Calculated properties

## cubic potassium tetrahydroborate in F-43m, no. 216, (110) surface, 9.4-Å-thick slab
PBEsol+D3(BJ) results
remark: doubtful: it includes the strain energy of another functional's geometry
surface energy: 0.4 J/m2

## rocksalt tin(II) telluride, (001) surface, 15.7-Å-thick slab
rSCAN results
electron affinity: 3.8 eV
lab value: SnTe (cubic, Fm-3m): electron affinity 4.5 eV (298 K)

## HfTi3O8 in P2, neutral Ti vacancy (site 3 of 3), 24-atom cell
SCAN results
computed widest gap near the Fermi level: 3.478 eV
computed gap between filled and empty levels: 0.000 eV

## Pt₂GeSi in Pmn2₁, no. 31, (100) surface, 5.5-Å-thick slab
PBEsol results
density of states within about 0.2 eV of the Fermi level: 0.439 states/eV per atom

## Cu₂SnBi in P-6m2, no. 187
optB88-vdW results
volume: 21 Å³/atom

## Ge5SiN8 in Pm, neutral N vacancy (site 1 of 8), 28-atom cell, from the pure elements
LDA results
remark: doubtful: it includes the strain energy of another functional's geometry
formation energy: 3.1 eV

## alpha-NbPd₃, (100) surface, 3.9-Å-thick slab
PBEsol results
work function: 5.0 eV

## Ni2As in P-62m
PBE results
density of states within about 0.4 eV of the Fermi level: 0.580 states/eV per atom

## Mo₂S₃Se in P3m1, no. 156, sulfur-site phosphorus (PS) (site 1 of 3), 16.7% P substitution
PBE+D3(BJ) results
lattice constant a: 3.181 Å
lattice constant c: 12.01 Å
mean distance from the doped site to its 3 nearest neighbours: 2.441 Å
change in volume per atom: -1.686 %

## SbPO₄ (antimony(III) phosphate) in P2₁/m, no. 11, 2D sheet, 2L
r²SCAN+rVV10 results
hole mass (harmonic mean over directions): 1.593 m_e

## Cs₂Na₂SiO₄ in P-1, no. 2
HSE06 results
computed band gap: 4.4 eV

## rocksalt strontium sulphide, (001) surface, 12.1-Å-thick slab
PBE results
surface energy: 0.4 J/m2